Formula & Space group & Functional & ⟨m$_h$*⟩ [m_e] & experiment \\
\hline
cristobalite-type boron arsenate & I$\bar{4}$ & r2SCAN+rVV10, averaged at 300 K & 3.04 & - \\
Ba$_3$In$_2$O$_5$Cl$_2$ & I4/mmm & r2SCAN+rVV10, without spin-orbit coupling, averaged at 300 K, over all directions & 0.84 & - \\
BiIn8Ga16Al7O48 & C2 & r2SCAN, without spin-orbit coupling, averaged at 300 K, over all directions & 7.88 & - \\
Ca$_3$GeN$_3$ & R$\bar{3}$ & r2SCAN, averaged at 300 K, over all directions & 1.48 & - \\
Ba3Hf2O7 & I4/mmm & r2SCAN, averaged at 300 K, over all directions & 2.74 & - \\
Mg4VO5 & C2/m & r2SCAN+rVV10, without spin-orbit coupling, averaged at 300 K, over all directions & 7.75 & - \\
ilmenite-type zinc tin trioxide & R$\bar{3}$ & r2SCAN, averaged at 300 K, over all directions & 3.44 & - \\
TiNF & Pmmn & r2SCAN, averaged at 300 K, over all directions & 0.37 & - \\
Lu$_2$HgO$_4$ & C2/m & r2SCAN, averaged at 300 K, over all directions & 3.50 & - \\
Y3CoO6 & Cmc21 & r2SCAN+rVV10, without spin-orbit coupling, averaged at 300 K, over all directions & 31.23 & - \\
GdBiS$_3$ & R3c & r2SCAN+rVV10, without spin-orbit coupling, averaged at 300 K, over all directions & 0.52 & - \\
zincite (zinc monoxide) & - & r2SCAN, averaged at 300 K, over all directions & 1.88 & hole mass 0.59 m_e (wurtzite, single value) \\
magnesium orthogermanate (Mg$_2$GeO$_4$) & Fd$\bar{3}$m & r2SCAN, averaged at 300 K, over all directions & 2.53 & - \\
ilmenite-type lithium metaarsenate & - & r2SCAN, averaged at 300 K, over all directions & 5.00 & - \\
PbB$_2$Se$_4$ & P2$_1$/c & r2SCAN, averaged at 300 K, over all directions & 1.03 & - \\
LiGeSbSe$_3$ & P2$_1$/c & r2SCAN+rVV10, without spin-orbit coupling, averaged at 300 K, over all directions & 0.46 & - \\
strontium selenite (SrSeO$_3$) & P2$_1$/m & r2SCAN, averaged at 300 K, over all directions & 2.25 & - \\
rock-salt nickelous oxide & - & r2SCAN+U, without spin-orbit coupling, averaged at 300 K, over all directions & 1.10 & hole mass 6 m_e (rocksalt) \\
Na2AgSb & Cmcm & r2SCAN+rVV10, without spin-orbit coupling, averaged at 300 K, over all directions & 0.54 & - \\
SrSiN$_2$ & P2$_1$/c & r2SCAN, averaged at 300 K, over all directions & 1.23 & - \\
RbBiSiS$_4$ & P2$_1$/c & r2SCAN, averaged at 300 K, over all directions & 2.53 & - \\
half-Heusler ScPtSb & F-43m & r2SCAN+rVV10, without spin-orbit coupling, averaged at 300 K, over all directions & 0.35 & - \\
SrZnO2 & Pnma & r2SCAN+rVV10, without spin-orbit coupling, averaged at 300 K, over all directions & 2.23 & - \\
Bi$_3$W$_2$SbO$_{12}$ & P1 & r2SCAN+rVV10, without spin-orbit coupling, averaged at 300 K, over all directions & 2.93 & - \\